r2SCAN meta-GGA run on η-carbide-type Ti3Cu3O, dilute Co solute (remark: it replaces Cu) finished: dissolution energy at saturation = 0.41 eV, volume change ΔV = -2.3 Å³ per solute atom, impurity moment μ_imp = -1.0 μ_B
r2SCAN meta-GGA run on Ba2Mn3Sb2O2 [I4/mmm, tetragonal], dilute Ag solute (remark: it replaces Mn) finished: dissolution energy at saturation = 0.03 eV, volume change ΔV = -2.6 Å³ per solute atom